Simulation summary

Lu3O4At in P4/mmm | r2SCAN meta-GGA | formation energy: -3.4 eV atom⁻¹